First-principles data

## LaNiO₂ in P4/mmm, tetragonal, at 15 GPa
r²SCAN results
computed band gap: 0.0 eV

## Ag₂AuSb₄ in C2/m, monoclinic, -1% biaxial strain in the (001) plane
r²SCAN results
density of states within about 0.2 eV of the Fermi level: 0.503 states/eV per atom
energy relative to the unstrained cell: 0.250 meV/atom
mean in-plane stress, positive in tension: -0.134 GPa

## Co₄AgSn₅ in P4/mmm, tetragonal
GGA-PBEsol results
remark: without LO-TO splitting
highest zone-center phonon frequency: 184 cm-1

## K2TlInSb2 in Cm
r²SCAN results
volume: 37 Å³/atom